{"compound": "oxygen-deficient Al-doped rutile TiO2 (2 Ti-site Al and 1 O vacancy in 16 f.u.)", "system": "epitaxial (110) film at 50% of the coherent strain on RuO2, lowest in energy of the configurations tested, space group Cm, referred to ideal rutile axes, a ≤ b", "method": "LDA", "remark": "not checked against measurements; the rutile cell can't hold a distortion that may lower it; for one orientation of the dopants; the cell is polar, so this may be a frozen ferroelectric's response; undoped rutile TiO2 comes out much too soft; includes local shifts around the defects", "ionic contribution to the polarization based on formal charges [μC/cm2]": 12.9}
{"compound": "perovskite BaTiO3 with 5 Hf for Ti in 8 formula units", "system": "one quasi-random cell, stress-free, space group Amm2, pseudocubic axes a ≤ b ≤ c", "method": "r2SCAN+rVV10", "remark": "not checked against measurements; the cell is polar, so this may be a frozen ferroelectric's response; includes local shifts around the defects", "ionic contribution to the polarization based on formal charges [μC/cm2]": 9.2}
{"compound": "a (100) superlattice of rutile TiO2 and SnO2", "system": "3 and 1 cation planes in turn, stress-free, space group P2, the ideal rutile cell's axes", "method": "PBEsol", "remark": "not checked against measurements; functionals disagree on whether it's polar; the cell is polar, so this may be a frozen ferroelectric's response; undoped rutile TiO2 comes out much too soft", "ionic contribution to the polarization based on formal charges [μC/cm2]": 15.7}
{"compound": "a (110) superlattice of perovskite SrTiO3 and BaTiO3", "system": "1 and 1 cation planes in turn, stress-free, space group Pm, pseudocubic axes a ≤ b", "method": "PBEsol", "remark": "not checked against measurements; the cell is polar, so this may be a frozen ferroelectric's response; omits the quantum motion that keeps real SrTiO3 non-polar", "ionic contribution to the polarization based on formal charges [μC/cm2]": 19.0}
{"compound": "SrHfO3 in the perovskite structure with 1 Nb and 1 N substituting for Hf and O, respectively, per 8 f.u.", "system": "minimum-energy configuration among those sampled, fully optimized, P1 symmetry, a ≤ b ≤ c in pseudocubic notation", "method": "PBEsol", "remark": "not checked against measurements; the cell is polar, so this may be a frozen ferroelectric's response; includes local shifts around the defects", "ionic contribution to the polarization based on formal charges [μC/cm2]": 4.4}
{"compound": "PbTiO3 in its perovskite form", "system": "(001) film, biaxial ε∥ = +2%, SG Amm2, pc axes a ≤ b", "method": "r2SCAN+rVV10", "remark": "not checked against measurements; the cell is polar, so this may be a frozen ferroelectric's response", "ionic contribution to the polarization based on formal charges [μC/cm2]": 53.7}
{"compound": "perovskite SrTiO3 with 1 Sr vacancy and 1 O vacancy in 8 formula units", "system": "lowest arrangement found, stress-free, space group Cm, pseudocubic axes a ≤ b ≤ c", "method": "PBEsol", "remark": "not checked against measurements; functionals disagree on whether it's polar; the cell is polar, so this may be a frozen ferroelectric's response; omits the quantum motion that keeps real SrTiO3 non-polar; includes local shifts around the defects", "ionic contribution to the polarization based on formal charges [μC/cm2]": 16.2}
{"compound": "perovskite SrTiO3 with 4 Sn for Ti in 8 formula units", "system": "one quasi-random cell, stress-free, space group Cc, pseudocubic axes a ≤ b ≤ c", "method": "PBEsol", "remark": "not checked against measurements; the cell is polar, so this may be a frozen ferroelectric's response; its symmetry isn't settled; omits the quantum motion that keeps real SrTiO3 non-polar; includes local shifts around the defects", "ionic contribution to the polarization based on formal charges [μC/cm2]": 7.9}
{"compound": "SrTiO3 in its perovskite form", "system": "(001) film clamped to the lattice of SrNbO3, space group Ima2, pseudocubic axes a ≤ b", "method": "PBEsol", "remark": "not checked against measurements; the cell is polar, so this may be a frozen ferroelectric's response; omits the quantum motion that keeps real SrTiO3 non-polar", "ionic contribution to the polarization based on formal charges [μC/cm2]": 31.9}
{"compound": "Zr-doped SrTiO3 perovskite (1 Zr replacing Ti per 4 f.u.)", "system": "(001) film, 0% epitaxial strain, P1 structure, pseudocubic cell with a ≤ b", "method": "r2SCAN+rVV10", "remark": "not checked against measurements; for one orientation of the dopants; the cell is polar, so this may be a frozen ferroelectric's response; omits the quantum motion that keeps real SrTiO3 non-polar; includes local shifts around the defects", "ionic contribution to the polarization based on formal charges [μC/cm2]": 13.9}
{"compound": "Ba-doped SrTiO3 perovskite (3 Ba replacing Sr per 4 f.u.)", "system": "lowest arrangement found, (001) film at +1% biaxial strain, space group Pmm2, pseudocubic axes a ≤ b", "method": "PBEsol", "remark": "not checked against measurements; for one orientation of the dopants; the cell is polar, so this may be a frozen ferroelectric's response; omits the quantum motion that keeps real SrTiO3 non-polar; includes local shifts around the defects", "ionic contribution to the polarization based on formal charges [μC/cm2]": 23.8}
{"compound": "perovskite KNbO3", "system": "(001) film at +1% biaxial strain, space group Amm2, pseudocubic axes a ≤ b", "method": "LDA", "remark": "not checked against measurements; the cell is polar, so this may be a frozen ferroelectric's response", "ionic contribution to the polarization based on formal charges [μC/cm2]": 23.6}